Computed values

germanium, substitutional O (OGe), 1×10²⁰ defects per cm³, -1 charge state, spin 1/2, O relaxed to an interstitial-like position next to its vacated site, excluding scattering by free carriers | PBEsol (partly with r²SCAN force constants) + T-matrix and Boltzmann transport (remark: the same calculation in r2SCAN missed its lab check on dopants that give free carriers; leaves out scattering by the defect's spin or reorientation; from a small supercell, whose images affect the defect strongly; the host's gap nearly or wholly closes in this functional; rough, as an atom is too loosely held to be harmonic; the force constants are rough; sensitive to a small gap between the defect's levels) | mean phonon-defect scattering rate (0.5 THz) 0.69 ns⁻¹ | mean phonon-defect scattering rate (1 THz) 24 ns⁻¹ | mean phonon-defect scattering rate (1.5 THz) 170 ns⁻¹ | mean phonon-defect scattering rate (2 THz) 100 ns⁻¹ | mean phonon-defect scattering rate (3 THz) 94 ns⁻¹ | mean phonon-defect scattering rate (4 THz) 74 ns⁻¹
low-k organosilicate glass (SiCOH) with a 1:3 CH3:Si ratio (Si30C10O55H30 supercell), one HF molecule, min.-energy site, 1 cell, d(center–nearest atom) = 2.45 Å in pristine glass, min. contact d(H···O) = 1.64 Å | r²SCAN+rVV10 (remark: not checked against measurements; the glass is a bond-switching model) | solution energy (from the free gas, negative if bound) -0.51 eV | zero-point correction to the solution energy 0.07 eV
gas-phase dissociative ionization e⁻ + Rh(acac)(C2H4)2 → Rh(acac)(C2H4)⁺ + C2H4 + 2 e⁻, acac: acetylacetonato | PBE0-D3(BJ)//ωB97X-D3(BJ) (remark: not checked against measurements) | thermochemical threshold energy at 0 K 8.71 eV
electron-impact ion-pair formation from gas-phase SrBr2 giving SrBr⁺ and Br⁻ | r²SCAN-D4//ωB97X-D3(BJ) (remark: not checked against measurements) | thermochemical threshold energy at 0 K 6.56 eV